{"compound": "Mo2Nb", "space_group": "Fd-3m, No. 227", "method": "DFT-LDA", "average DOS within approximately ±0.4 eV of the Fermi level [states/eV per atom]": 1.073}